Within r²SCAN, a neutral native oxygen interstitial in tetragonal BaTiO3 (30-atom simulation cell, with respect to the elemental phases) (remark: doubtful: it includes the strain energy of another functional's geometry) is found to have a defect formation energy of 2.08 eV.
Within PBEsol, a neutral Cu interstitial in zinc-blende InAs [F-43m] (32-atom cell, In-rich) is found to have a defect formation energy of 1.51 eV.
Within PBEsol, a neutral Mg vacancy (site 2 of 2) in Mg2GeHfO6 [R3] (40-atom cell, from the pure elements) is found to have a defect formation energy of 8.86 eV.
Within rev-vdW-DF2, a neutral missing chromium atom in CrOBr [Pmmn] (24-atom simulation cell, with respect to the elemental phases) is found to have a defect formation energy of 2.75 eV.